DFT results

When the band of the Si-H stretch of SiH bonded to four Si (one mode per cell) at the reacting site after the step SnH4(g) → SnH3* + H* (at an adatom and the nearest rest atom (bare Si and bare Si)) on clean Si(111)-2×2 with adatoms (supercell cross-section 1.5 nm²) is calculated with DFT (PBEsol) (remark: not checked against measurements; the product may have lower forms), the IR band intensity per simulation cell (electric field along the surface normal) is 42 km/mol. We ran DFT (PBEsol) on the band of the C-C stretch of CH bonded to two C (mixed with the bend of CH bonded to two C; the highest in wavenumber of 3 such; 2 modes per cell) at the reacting site after the step OH* + aniline → NHPh* + H2O on OH-covered monoclinic HfO2(-111) (2.3 terminal OH nm⁻², 2.3 bridging OH nm⁻²) (supercell cross-section 1.3 nm²) (remark: not checked against measurements; the product may have lower forms) and found that its IR band intensity per simulation cell (electric field along the surface normal) is 31 km/mol. When the band of the antisymmetric C-H stretch of CH3 bonded to Al and Si (one mode per cell) at the reacting site after the step SiMe3(NMe2) → SiMe3* + NMe2* on bare AlN(10-10) (supercell cross-section 0.9 nm²) is calculated with r²SCAN+rVV10 (remark: not checked against measurements; the product may have lower forms), the IR band intensity per simulation cell (electric field along the surface normal) is 0.1 km/mol. When the band of the O-H stretch of hydrogen-bonded OH bonded to two La (one mode per cell) on hydroxylated hexagonal La2O3(0001), with 10.0 OH per nm² (1.2 nm² cell) is calculated with r²SCAN+rVV10 (remark: not checked against measurements; one of several forms of this termination), the IR band intensity per simulation cell (electric field along the surface normal) is 5.0 km/mol. When the band of the rock of SiH3 bonded to C (mixed with the motion of the slab's own bonds; the lower in wavenumber of 2 such; one mode per cell) at the reacting site after the step SiH4(g) → SiH3* + H* (at two bonded surface atoms (bare Si and bare C)) on H-terminated 4H-SiC(11-20) (apart from the reaction site) (supercell cross-section 1.1 nm²) is calculated with r²SCAN+rVV10 (remark: not checked against measurements; the product may have lower forms; less sure, as it couples to atoms that were held), the IR band intensity per simulation cell (electric field along the surface normal) is 0.9 km/mol. We ran rev-vdW-DF2 on the band of the Si-N stretch of NH2 bonded to Hf and Si (mixed with the motion of the slab's own bonds; one mode per cell) at the reacting site after the step N-H* + Hf(NEtMe)4 → N-Hf(NEtMe)3* + HNEtMe on α-cristobalite SiO2(101) with 4.9 NH2 per nm² (1.6 nm² cell) (remark: not checked against measurements; one of several forms of this termination; the product may have lower forms; less sure, as it couples to atoms that were held) and found that its IR band intensity per simulation cell (electric field along the surface normal) is 71 km/mol. When the band of the O-H stretch of hydrogen-bonded OH bonded to two Al and Hf (2 modes per cell) at the reacting site before the step O-HfCl3* + H2O → O-HfCl2(OH)* + HCl (earlier: HfCl4 binds at O-H and loses Cl as HCl) on hydroxylated α-Al2O3(0001) surface with 15.3 bridging OH groups per nm² (supercell cross-section 1.4 nm²) is calculated with DFT (PBEsol) (remark: not checked against measurements), the IR band intensity per simulation cell (electric field along the surface normal) is 15 km/mol. When the band of the O-H stretch of OH bonded to Zn (4 modes per cell) on hydroxylated wurtzite ZnO(10-10), with 3.0 terminal OH, 3.0 bridging OH and 3.0 H2O per nm² (1.3 nm² cell) is calculated with rev-vdW-DF2 (remark: not checked against measurements), the IR band intensity per simulation cell (electric field along the surface normal) is 42 km/mol. When the band of the Si-N stretch of NH2 bonded to Si (mixed with the motion of the slab's own bonds; antisymmetric Si-N stretch of NH bonded to two Si; 3 modes per cell) on amorphous Si2N2O surface carrying 1.7 × 10¹⁴ NH2, 3.4 × 10¹⁴ OH and 3.4 × 10¹⁴ NH per cm² (supercell cross-section 1.2 nm²) is calculated with r²SCAN+rVV10 (remark: not checked against measurements; one small patch, and a learned potential made the glass), the IR band intensity per simulation cell (electric field along the surface normal) is 57 km/mol. When the band of the antisymmetric C-H stretch of CH3 bonded to N (the higher in wavenumber of 2 such; one mode per cell) at the reacting site after the step N-H* + Hf(NEtMe)4 → N-Hf(NEtMe)3* + HNEtMe on β-Si3N4(0001) with surface densities of 6.0 nm⁻² for NH2 and 6.0 nm⁻² for NH (supercell cross-section 1.5 nm²) is calculated with DFT (PBEsol) (remark: not checked against measurements; the product may have lower forms; rough, from few k-points), the IIR per cell (in-plane, x + y) is 20 km/mol. When the band of the bend of GeH bonded to Ge and two Si (2 modes per cell) at the reacting site before the step Si-H* + HfCl4 → Si-HfCl3* + HCl on Si0.5Ge0.5(100)-(2×1), with one H on each dimer atom (1.2 nm² cell) is calculated with r²SCAN+rVV10 (remark: not checked against measurements; this method's intensities are noisy on Si and Ge, and weak ones by twofold or more; one random arrangement of the alloy), the IR band intensity per simulation cell (electric field along the surface normal) is 0.2 km/mol. We ran r²SCAN+rVV10 on the band of the bend of OH bonded to Ge (mixed with the rock of CH3 bonded to C; the higher in wavenumber of 2 such; one mode per cell) at the reacting site after the step O-H* + Hf(NEtMe)4 → O-Hf(NEtMe)3* + HNEtMe on OH/H-terminated Ge(100)-(2×1) (one of each per dimer, all OH on the same side of the dimer row) (supercell cross-section 1.3 nm²) (remark: not checked against measurements; this method's intensities are noisy on Si and Ge, and weak ones by twofold or more; the product may have lower forms) and found that its IR band intensity per simulation cell (electric field along the surface normal) is 11 km/mol.